Calculated properties

Task: estimate the r2SCAN+rVV10//PBE0-D3(BJ) result for the gas-phase reaction Al(C2H5)Br2 → Al(CH2)Br2 + CH3 (remark: not checked against measurements).
Answer: enthalpy of reaction at 298 K 318.0 kJ/mol

Task: estimate the DFT-PBEsol result for diffusion of the Si self-interstitial along the (110) twin boundary in MnP-type NiSi (remark: not checked against measurements; the defect's lowest form includes an antisite, and might come apart; a path might leave an antisite behind; may depend on the cell's width).
Answer: migration activation energy Ea,m parallel to [1-10] 1.16 eV, lowest-direction migration energy relative to bulk 0.02 eV and migration barrier in the easiest direction minus the bulk's, plus the segregation energy -0.53 eV

Task: estimate the DFT (r2SCAN) result for an O atom (neighbours Zn at 1.89 Å (which has 3 O), Zn at 2.03 Å (4 O), Zn at 2.05 Å (4 O), In at 2.08 Å (5 O); 3.24 Å from the defect) at an O vacancy (charge +1; the missing O was bonded to 1 In, 1 Ga and 2 Zn; nearest metals Zn at 1.8 Å, Zn at 1.8 Å, In at 2.6 Å, Ga at 2.9 Å and Zn at 3.5 Å) in amorphous oxide with a metal composition of In:Ga:Zn = 5:1:6 (remark: not checked against measurements; a learned potential made the glass; it may ionize in a larger cell; this form is never the stable one in HSE06).
Answer: isotropic ¹⁷O hyperfine constant a_iso -38.2 MHz, ¹⁷O hyperfine principal value (smallest in magnitude) -32.6 MHz, intermediate-magnitude ¹⁷O A-tensor principal component -32.8 MHz and ¹⁷O HFC tensor principal value of greatest magnitude -49.2 MHz

Task: estimate the PBEsol ΔSCF on r2SCAN+rVV10 geometries result for an S atom (in C2H5S; bonded to C, and to 2 Zn of the surface) of reacted EtSH (split into C2H5S (on Zn) and H (on O)) on pristine surface of amorphous InGaZnO4 (areal coverage of 0.86 per square nanometer) (remark: its lab check passed, but had no case like this; one small patch, and a learned potential made the glass; other products may be lower).
Answer: S 2p3/2 core-level binding energy (CLBE, from the surface's pre-adsorption vacuum level, aligned to one measured peak) 168.24 eV

Task: estimate the rev-vdW-DF2 result for the bond-breaking step that turns adsorbed CH3N(C)CH2CH2NC into adsorbed CH3N(C)CH2CHNC plus hydrogen adatom on Al/Co-terminated CoAl(110) (remark: not checked against measurements).
Answer: surface reaction energy ΔE, each adsorbate in its own cell 0.01 eV

Task: estimate the ωB97M(2)//PBE0-D3(BJ) result for the gas-phase reaction GeI4 + H2S → GeI3(SH) + HI (remark: not checked against measurements).
Answer: enthalpy of reaction at 298 K 32.6 kJ/mol

Q: What does hybrid DFT (HSE06) give for Sb incorporated on the Al sublattice (SbAl) in rhombohedral aluminum trifluoride (remark: a charge may not be stable)?
A: The zero-phonon line energy E_ZPL for capture of an electron by the defect with charge +1 is 6.46 eV, the relaxation energy E_rel (electron capture, initial charge +1) is 2.17 eV, the average phonon energy for electron capture in charge state +1 is 83 meV, the lower bound on the HR factor for electron capture at charge +1 is 26.3, the classical energy barrier to non-radiative electron capture by the defect in charge state +1 is 2.11 eV and the peak emission energy Eem for electron capture at charge +1 (if radiative) is 4.29 eV.

Q: What does transition-state theory with Eckart tunneling on ωB97M-V//ωB97X-D3(BJ) give for the gas-phase protolysis Ir(Me-amd)(CO)2 + N2H4 → Ir(NH2NH)(CO)2 + HMe-amd (HMe-amd: N,N'-dimethylacetamidine, Me-amd: N,N'-dimethylacetamidinate) (remark: this method missed its lab check on rates; overstated, as the saddle lies below the reactants)?
A: The log10 k_HPL at 100 °C (k in cm³/molecule/s) is -16.9, the log10 k_HPL at 200 °C (k in cm³/molecule/s) is -15.1, the log10 k_HPL at 300 °C (k in cm³/molecule/s) is -14.4 and the log10 k_HPL at 400 °C (k in cm³/molecule/s) is -14.3.

Task: estimate the DFT-PBEsol result for Sc-substituted wurtzite AlN (50% of all cation sites) with neighboring c-plane cation layers filled one by one (Al24Sc24N48 supercell, zero stress, monodomain).
Answer: d33 21.2 pm/V, d31 -8.7 pm/V, d15 -4.7 pm/V and piezoelectric strain coefficient d33,f of a laterally clamped film, along c 9.69 pm/V

Task: estimate the RPBE result for Si substituting for Co at the coincidence interface of Si-terminated CoSi2(111) with Ru(0001) (one antisite atom per 0.86 nm², matched at 7:13 surface cells, rotated by 5.2°, Ru strained by 2% and 2%) (remark: the same calculation in r2SCAN missed its lab check; an idealized interface, with no sites tried inside the Ru; the conductor would break within itself first).
Answer: antisite-induced change in W_sep per atom, Rice–Wang thermodynamic model, antisite on the CoSi2 fracture surface (negative if embrittling) -0.29 eV

Task: estimate the ωB97M-V//ωB97X-D3(BJ) result for the gas-phase dissociative electron attachment e⁻ + IrO2(OH)2 → IrO(OH)2⁻ + O (remark: not checked against measurements; a ground state's spin is unsure).
Answer: thermodynamic threshold energy at 0 K 1.09 eV

Task: estimate the scalar-relativistic MP2 result for a single gas-phase pair of neutral Rb and Hg atoms (lowest electronic state found, head-on collision, vs. center-of-mass energy) (remark: not checked against measurements).
Answer: r_min(E = 1 eV) 2.659 Å, r_min(E = 3 eV) 2.301 Å, r_min(E = 10 eV) 1.887 Å, r_min(E = 30 eV) 1.547 Å, r_min(E = 100 eV) 1.225 Å and r_min(E = 300 eV) 0.969 Å

Q: What does DFT (r2SCAN) give for Al-terminated θ-CuAl2(110) under a graphene monolayer (cut with its top layer 1.35 Å above the next (Al) layer, termination variant 1, 163 Å² surface cell) (remark: not checked against measurements)?
A: The k∥-conserving fraction of electron reflection is 1 and the proportion of electrons scattered into another band on reflection is 0.16.

Q: What does r2SCAN+rVV10 give for CaZrO3 (perovskite) (relaxed to zero stress, Pnma symmetry, referred to the pseudocubic cell with a ≤ b ≤ c) (remark: this method missed its lab check)?
A: The soft-mode frequency ωs in the a direction is 95 cm⁻¹, the wavenumber of the soft transverse optical phonon polarised along b is 184 cm⁻¹, the frequency of the c-polarised soft phonon is 184 cm⁻¹, the soft-mode dielectric strength normalised to the sum over all polar phonons (E ∥ a) is 0.57, the fractional soft-mode contribution to ε_ion along b is 0.16 and the proportion of the ionic dielectric response along c arising from the soft phonon is 0.16.

Task: estimate the ωB97M-V//ωB97X-D3(BJ) result for the gas-phase dissociative electron attachment e⁻ + HNEt2 → NHEt + C2H5⁻ (parent molecule: diethylamine) (remark: not checked against measurements).
Answer: thermodynamic threshold energy at 0 K 3.68 eV

Q: What does r2SCAN with HSE06 band edges give for an interstitial Ar atom (Ar_i) in corundum (aluminium oxide) (remark: the carriers may be the host's own; a lower state may be missing; a charge may not be stable; the host's gap may be too narrow; the carriers probably lie mostly on the host's atoms)?
A: The (0/−2) thermodynamic transition level above the valence band edge is 7.96 eV and the (0/−2) thermodynamic transition level below the conduction band edge is 0.15 eV.

Task: estimate the r2SCAN+rVV10 result for Ge on Mo's site in 2H-MoSe2 (space group P63/mmc) (remark: the spin is unsure).
Answer: on-site magnetic moment of Ge in the -1 charge state, integrated over the PAW sphere 0.00 μ_B

Q: What does DFT (r2SCAN) give for an interstitial Tc atom (Tc_i) in silicon-I (total spin moment of 1 μB in the 0 charge state and 2 μB in the -1 charge state) (remark: such values missed their lab check)?
A: The energy released on relaxing charge state 0 from the equilibrium geometry of charge state -1 to its own is 0.02 eV, the Huang–Rhys factor S for relaxation in charge state 0 from the geometry of charge state -1 is 0.54, the ħΩ (charge 0, 0/-1 configuration coordinate) is 29 meV, the energy released on relaxing charge state -1 from the equilibrium geometry of charge state 0 to its own is 0.02 eV, the Huang–Rhys factor S for relaxation in charge state -1 from the geometry of charge state 0 is 0.53 and the ħΩ (charge -1, 0/-1 configuration coordinate) is 29 meV.

Task: estimate the DFT (r2SCAN) result for Ir incorporated on the Ga sublattice (IrGa) in wurtzite gallium(III) nitride (total spin moment of 1 μB in the +1 charge state and 2 μB in the 0 charge state) (remark: such barriers missed their lab check, and real ones can be far lower).
Answer: classical e⁻ capture barrier (CCD curve crossing, q_initial = +1) 0.07 eV, Marcus-theory energy barrier to electron capture, initial charge +1 0.04 eV and Marcus hole-capture barrier, q = 0 0.37 eV

Q: What does r2SCAN+rVV10 give for the reaction Hacac → C5H7O2* + H* (by C-H scission, with the H going to the surface's N; Hacac = acetylacetone (enol)) on bare TiN(100) (1.16 nm² cell)?
A: The d(H–N) of the new bond in the product is 1.02 Å.

Q: What does r2SCAN with HSE06 band edges give for Au incorporated on the Hf sublattice (AuHf) in HfZrO4 (HZO) (space group Cmmm) (remark: spin-orbit coupling matters here, and is left out; less sure for a partly filled d or f shell; the host's gap may be too narrow)?
A: The (−1/−2) thermodynamic transition level above the valence band edge is 2.76 eV, the (−1/−2) thermodynamic transition level below the conduction band edge is 2.54 eV, the (−2/−3) thermodynamic transition level above the valence band edge is 3.31 eV and the (−2/−3) thermodynamic transition level below the conduction band edge is 1.99 eV.

Q: What does ωB97M-V//PBE0-D3(BJ) give for the gas-phase reaction YCl2(OH) → YCl2 + OH (remark: not checked against measurements)?
A: The DH_298 (bond dissociation enthalpy) is 545.9 kJ/mol, the ΔG (298 K, 1 bar) is 503 kJ/mol, the ΔG (500 K, 1 bar) is 474 kJ/mol and the ΔG (700 K, 1 bar) is 444 kJ/mol.

Task: estimate the RPBE result for the Σ5 (310)[001] symmetric tilt grain boundary in bcc Mo (remark: the same calculation in r2SCAN missed its lab check).
Answer: GB energy 1.643 J m-2

Task: estimate the LAK on r2SCAN geometries result for a Ga atom (neighbours O at 1.82, 1.84 and 1.96 Å; H at 1.59 Å; nearest metal In at 3.20 Å; 1.59 Å from the defect) at an O vacancy holding two H (charge +2; as one H on metal and a hydroxyl; the missing O was bonded to 2 In and 2 Ga; nearest metals Ga at 1.8 Å, Ga at 2.2 Å, In at 2.4 Å, In at 2.5 Å and Zn at 3.5 Å) in amorphous oxide with a metal composition of In:Ga:Zn = 4:2:3 (remark: such values missed their lab check; a learned potential made the glass).
Answer: C_Q(⁷¹Ga) 26.4 MHz and η (EFG) 0.46